Computed values

1. WSSe (P-3m1), sheet, 4 layers: r²SCAN+D3(BJ) EA 3.58 eV